Q: What does r2SCAN meta-GGA give for half-Heusler YbPdSb?
A: The formation energy is -1.02 eV per atom.

Task: estimate the AM05 result for YLuTa2N4 (P-6m2) (2 + 2 superlattice) (remark: doubtful: it includes the strain energy of another functional's geometry).
Answer: formation energy -1.78 eV per atom

Q: What does HSE06 hybrid DFT give for PdRhAl4 (P4/mmm, #123) (1 + 1 superlattice) (remark: doubtful: it includes the strain energy of another functional's geometry)?
A: The formation energy is -0.77 eV per atom.

Q: What does WC give for NaSrHgBi (F-43m, #216)?
A: The formation energy is -0.63 eV per atom.

Q: What does DFT (PBEsol) give for W2CoIr (Pmma, #51) (2 + 2 superlattice)?
A: The formation energy is -0.12 eV per atom.

Task: estimate the DFT (PBEsol) result for SrMg2Au (Cmcm).
Answer: formation energy -0.49 eV per atom

Q: What does r2SCAN+D3(BJ) give for In2SeSH2 (P1) (1 + 1 superlattice)?
A: The formation energy is -0.45 eV per atom.

Q: What does PET-OMat-S (machine-learned potential) give for CdHgRu4P2 (Amm2, #38) (1 + 1 superlattice)?
A: The formation energy is -0.20 eV per atom.

Q: What does WC give for tin(II) tungstate (I4_1md, #109) (remark: doubtful: it includes the strain energy of another functional's geometry)?
A: The formation energy is -1.74 eV per atom.
In experiments on SnWO4 (phase not stated), the formation enthalpy is -1163 kJ/mol (298 K).

Task: estimate the MACE-MPA-0 (machine-learned potential) result for AgInSTe (R3m).
Answer: formation energy -0.26 eV per atom

Task: estimate the mBEEF result for Au4AgIn (Cmmm) (remark: doubtful: it includes the strain energy of another functional's geometry).
Answer: formation energy -0.11 eV per atom

Q: What does optB86b-vdW give for Hf2ZrScNb4 (Cmm2, #35) (1 + 1 superlattice) (remark: doubtful: it includes the strain energy of another functional's geometry)?
A: The formation energy is 0.10 eV per atom.

Task: estimate the HSE06 hybrid DFT result for Lu2SbBi (R-3m, #166).
Answer: formation energy -1.09 eV per atom

Task: estimate the SevenNet-l3i5 (machine-learned potential) result for Mo2CoNi (I4/mmm, #139).
Answer: formation energy 0.05 eV per atom

Task: estimate the DFT-LDA result for NbS2H (R3m, #160).
Answer: formation energy -1.09 eV per atom

Task: estimate the r2SCAN meta-GGA result for Mo2RuPtSi2 (Pmc2_1, #26) (1 + 1 superlattice).
Answer: formation energy -0.47 eV per atom

Q: What does RPA@r2SCAN give for cubic perovskite lanthanum aluminium oxide (remark: doubtful: it includes the strain energy of another functional's geometry)?
A: The formation energy is -3.63 eV per atom.
In experiments on LaAlO3 (perovskite, R-3c), the formation enthalpy is -1801.6 kJ/mol (298 K).

Task: estimate the r2SCAN meta-GGA result for Al2NbVO8 (Pmma, #51) (2 + 2 superlattice).
Answer: formation energy -2.84 eV per atom

Q: What does r2SCAN+SOC give for Mg2Ag3Hg (P-3m1, #164) (remark: doubtful: it includes the strain energy of another functional's geometry)?
A: The formation energy is -0.15 eV per atom.

Q: What does PET-MAD-S 1.6+D3(BJ) (machine-learned potential) give for Cs2HfF4Br2 (C2/m, #12) (remark: doubtful: it relaxed to a cell whose proportions differ from the given one's by over 8%)?
A: The formation energy is -3.18 eV per atom.

Task: estimate the HSE06 hybrid DFT result for Sc4Au2ZnAl (R-3m, #166).
Answer: formation energy -0.64 eV per atom

Q: What does DFT (PBEsol) give for MgCdSc4O2 (R-3m) (1 + 1 superlattice)?
A: The formation energy is -1.60 eV per atom.

Task: estimate the r2SCAN meta-GGA result for Hf2ZrTiN2 (P2/m) (2 + 2 superlattice).
Answer: formation energy -1.33 eV per atom

Task: estimate the HSE06 hybrid DFT result for ordered Mg0.75Zn0.25Se (P-43m, #215).
Answer: formation energy -1.27 eV per atom